α-cristobalite SiO2(101) slab with single (Q3) silanols at a coverage of 4.9 nm⁻², C atom (in C6H14NSi; bonded to 2 H and 2 C; one of 2 alike) of the adsorbed product of the step O-H* + SiMe3(NC4H8) → O-SiMe2(NC4H8)* + CH4, coverage 0.61 × 10¹⁴ cm⁻²
functional: r2SCAN+rVV10
remark: the product may have lower forms
bond length C-H: 1.09 Å
shortest bond length C-C: 1.53 Å
longest bond length C-C: 1.55 Å
height above the adsorbate-free surface's top heavy atom: 1.8 Å